formula & space group & functional & result \\
\hline
NaMgBi & P$\bar{6}$2m, No. 189 & r2SCAN & magnetic moment 0.00 μB per atom \\
BaLa$_{3}$Ga$_{4}$ & Pmmm, No. 47 & r2SCAN+rVV10 & density 5.78 g/cm³; energy above competing phases 46 meV/atom; cohesive energy 3.99 eV/atom; states at Fermi level 0.69 per eV per atom \\